Computed values

amorphous Ge18Te52S30; r2SCAN+rVV10 (remark: a learned potential made the glass); volumetric mass density: 4.590 g/cm3; Young's modulus (Y): 19.4 GPa; CN_avg: 2.47; average bond distance: 2.518 Å; per-atom formation energy: -0.0637 eV/atom
melt-quenched amorphous Mo₄₈B₄₀W₁₂; r2SCAN (remark: a learned potential made the glass); volumetric mass density: 10.04 g/cm3; CN_avg: 11.4; average bond distance: 2.574 Å; per-atom formation energy: -0.0712 eV/atom
amorphous Fe67Y19B8Ni6; r2SCAN (remark: a learned potential made the glass); volumetric mass density: 6.545 g/cm3; CN_avg: 11.8; average bond distance: 2.724 Å; per-atom formation energy: 0.0664 eV/atom
melt-quenched amorphous Al₂O₃-MgO-SiO₂ (33.3 mol% Al₂O₃ and 18.7 mol% SiO₂, balance MgO); a learned potential; volumetric mass density: 2.802 g/cm3; atomic density: 83.31 atoms/nm³; mean cation co-ordination number: 4.428
amorphous Ta38Nb30Zr22Y10 oxide; r2SCAN+rVV10 (remark: a learned potential made the glass); volumetric mass density: 5.945 g/cm3; Young's modulus (Y): 91.9 GPa; mean number of nearest neighbours around a cation: 5.89; average bond distance: 2.044 Å; per-atom formation energy: -3.17 eV/atom
amorphous Si60B25P15 oxide; r2SCAN+rVV10 (remark: a learned potential made the glass); volumetric mass density: 2.222 g/cm3; Young's modulus (Y): 49.9 GPa; mean number of nearest neighbours around a cation: 3.76; average bond distance: 1.558 Å; per-atom formation energy: -2.74 eV/atom
amorphous Co72Ta12B11Fe5; r2SCAN (remark: a learned potential made the glass); volumetric mass density: 10.17 g/cm3; CN_avg: 12.3; average bond distance: 2.513 Å; per-atom formation energy: 0.0316 eV/atom
melt-quenched amorphous Si₀.₆₅Ba₀.₃₅OxNy (N/(N+O) = 0.5); r2SCAN+rVV10 (remark: a learned potential made the glass); volumetric mass density: 3.981 g/cm3; Young's modulus (Y): 80.7 GPa; mean number of nearest neighbours around a cation: 5.11; average bond distance: 2.263 Å; per-atom formation energy: -2.13 eV/atom
amorphous Zr85La15 oxynitride with 30% N; r2SCAN+rVV10 (remark: a learned potential made the glass); volumetric mass density: 5.614 g/cm3; Young's modulus (Y): 128 GPa; mean number of nearest neighbours around a cation: 6.05; average bond distance: 2.206 Å; per-atom formation energy: -3.03 eV/atom
melt-quenched amorphous Se₆₀Te₃₄Sb₆; r2SCAN+rVV10 (remark: a learned potential made the glass); volumetric mass density: 5.052 g/cm3; Young's modulus (Y): 17.1 GPa; CN_avg: 2.17; average bond distance: 2.582 Å; per-atom formation energy: 0.0668 eV/atom
a-Cu₆₄La₂₅Au₁₁; r2SCAN (remark: a learned potential made the glass); volumetric mass density: 8.595 g/cm3; average bond distance: 2.914 Å; per-atom formation energy: -0.210 eV/atom
a-Fe₀.₇Ta₀.₁P₀.₂; r2SCAN (remark: a learned potential made the glass); volumetric mass density: 8.485 g/cm3; CN_avg: 12.2; average bond distance: 2.604 Å; per-atom formation energy: -0.139 eV/atom